When a (010)-oriented surface of strontium sulfide (SrS2) (C2/c, monoclinic) (4.5 Å thin film) is calculated with DFT-PBEsol, the E_vac − E_CBM is 3.46 eV. When the (010) surface of Ca2HfPbO6 (P21/c) (5.8 Å film) is calculated with DFT-PBEsol, the E_vac − E_CBM is 3.96 eV. When the (010) surface of LiSnBr3 (P21/m) (4.3 Å film) is calculated with MS2, the E_vac − E_CBM is 2.86 eV. We ran HSE12s on FeTeO3F(001) (P2_1/c, monoclinic) (6.2 Å thin film) (remark: not the ground state) and found that its E_vac − E_CBM is 3.31 eV.